Calculated properties

According to r²SCAN, Mg2CrAu (space group C2/m, #12) has a crystal density of 6.45 g cm⁻³, an E_hull (compound itself excluded from the hull) of 233 meV per atom, an E_coh of 2.73 eV/atom and a density of states at the Fermi level of 0.41 per eV per atom.
According to r²SCAN, CaMnFeNbN4 (space group P-42_1m, #113) has a crystal density of 5.23 g cm⁻³, an E_hull (compound itself excluded from the hull) of 36 meV per atom and an E_coh of 5.30 eV/atom.
At the r2SCAN+U level, MnVO3 (space group Cc, #9) shows a crystal density of 4.88 g cm⁻³ and an E_hull (compound itself excluded from the hull) of 68 meV per atom.
At the r²SCAN level, Ni7Cu (space group Fm-3m) shows a crystal density of 9.29 g cm⁻³, an E_hull (compound itself excluded from the hull) of 28 meV per atom, an E_coh of 4.53 eV/atom and a density of states at the Fermi level of 1.11 per eV per atom.
According to r²SCAN, Fe3Sn7 (space group Im-3m, #229) has a crystal density of 7.90 g cm⁻³, an E_hull (compound itself excluded from the hull) of 228 meV per atom, an E_coh of 3.45 eV/atom and a density of states at the Fermi level of 0.62 per eV per atom.
At the r²SCAN level, Ta2PtSn3 (space group I4/mmm, #139) shows a crystal density of 12.34 g cm⁻³, an E_hull (compound itself excluded from the hull) of 206 meV per atom, an E_coh of 5.31 eV/atom and a density of states at the Fermi level of 0.58 per eV per atom.
At the r2SCAN+U level, Na3InSnVO6 (space group C2, #5) shows a crystal density of 5.24 g cm⁻³ and an E_hull (compound itself excluded from the hull) of 51 meV per atom.
At the r2SCAN+rVV10 level, Zr5Bi2As (space group I4/mcm, #140) (treated as non-magnetic) shows a crystal density of 9.06 g cm⁻³, an E_coh of 5.42 eV/atom and a density of states at the Fermi level of 0.781 per eV per atom.
According to r²SCAN, Zr2VSi (space group P2_1/m, #11) has a crystal density of 5.80 g cm⁻³, an E_hull (compound itself excluded from the hull) of 184 meV per atom, an E_coh of 5.62 eV/atom and a density of states at the Fermi level of 0.55 per eV per atom.
According to r2SCAN+rVV10, La2SnO4 (space group C2/c, #15) has a crystal density of 6.17 g cm⁻³, an E_hull (compound itself excluded from the hull) of 49 meV per atom and an E_coh of 6.42 eV/atom.
According to r2SCAN+U, RuVO4 (space group I4_1md, #109) has a crystal density of 5.85 g cm⁻³ and a density of states at the Fermi level of 0.237 per eV per atom.
According to r²SCAN, Hf8N5 (space group P-4m2, #115) has a crystal density of 13.42 g cm⁻³, an E_hull (compound itself excluded from the hull) of 76 meV per atom, an E_coh of 7.23 eV/atom and a density of states at the Fermi level of 0.43 per eV per atom.
At the r2SCAN+rVV10 level, SnS3 (space group P2_1/m, #11) shows a crystal density of 2.85 g cm⁻³, an E_hull (compound itself excluded from the hull) of 52 meV per atom and an E_coh of 3.51 eV/atom.
According to r²SCAN, PtV4N3 (space group P6_3/mmc, #194) has a crystal density of 9.09 g cm⁻³, an E_hull (compound itself excluded from the hull) of 147 meV per atom, an E_coh of 5.88 eV/atom and a density of states at the Fermi level of 0.59 per eV per atom.
At the r²SCAN level, SrY3HfN5 (space group R3m, #160) shows a crystal density of 6.85 g cm⁻³, an E_hull (compound itself excluded from the hull) of 49 meV per atom and an E_coh of 6.22 eV/atom.
At the r2SCAN+rVV10 level, NbTeF2 (space group P-1, #2) shows a crystal density of 5.88 g cm⁻³, an E_hull (compound itself excluded from the hull) of 43 meV per atom and an E_coh of 4.97 eV/atom.
According to r²SCAN, ordered Sr0.4Ca0.6O (space group Pmmn, #59) has a crystal density of 4.12 g cm⁻³, an E_hull (compound itself excluded from the hull) of 28 meV per atom and an E_coh of 5.50 eV/atom.
According to r2SCAN+rVV10, NiTe (space group R-3m, #166) has a crystal density of 7.37 g cm⁻³, an E_coh of 3.89 eV/atom and a density of states at the Fermi level of 0.68 per eV per atom. Experiment gives NiTe (NiAs type, P63/mmc) a density of 8.37 g/cm³ (X-ray density, X-ray powder diffraction). Experiment gives NiTe (P63/mmc) a cohesive energy of 3.42 eV per atom (heats of formation).
At the r²SCAN level, Cu2Mo2O5 (space group R-3m) shows a crystal density of 6.45 g cm⁻³, an E_hull (compound itself excluded from the hull) of 290 meV per atom, an E_coh of 5.05 eV/atom and a density of states at the Fermi level of 0.36 per eV per atom.
At the r²SCAN level, Pa2ZnSi2 (space group P4/mbm, #127) shows a crystal density of 9.89 g cm⁻³, an E_hull (compound itself excluded from the hull) of 49 meV per atom, an E_coh of 5.10 eV/atom and a density of states at the Fermi level of 1.11 per eV per atom.
At the r²SCAN level, NiCu2 (space group Immm, #71) shows a crystal density of 9.32 g cm⁻³, an E_hull (compound itself excluded from the hull) of 44 meV per atom, an E_coh of 4.10 eV/atom and a density of states at the Fermi level of 0.52 per eV per atom.
According to r²SCAN, CdGeBi2 (space group I-42d, #122) has a crystal density of 7.19 g cm⁻³, an E_hull (compound itself excluded from the hull) of 128 meV per atom, an E_coh of 2.24 eV/atom and a density of states at the Fermi level of 0.07 per eV per atom.
According to r²SCAN, Cu4WO5 (space group P-42m, #111) has a crystal density of 6.70 g cm⁻³, an E_coh of 4.97 eV/atom and a density of states at the Fermi level of 0.095 per eV per atom.
According to vdW-DF-cx, alpha-GeTe (space group R3m, #160) has a crystal density of 6.25 g cm⁻³ and an E_hull (compound itself excluded from the hull) of -42 meV per atom. As measured, GeTe (R3m) has a density of 6.14 g/cm³.